Formula & Symmetry & System & Functional & d_min(O-Al) [Å] & Displacement of O from the ideal lattice site [Å] \\
\hline
NiAl & Pm-3m & Ru-O pair (Ru on Ni's site and O off-centre on a vacant Ni site), CsCl type structure, 108-site supercell, 4.34 Å apart, on lattice sites 4.96 Å apart, sharing 1 host neighbour, O beside 4 Al and 1 Ni & DFT (r2SCAN) & 1.94 & 1.19 \\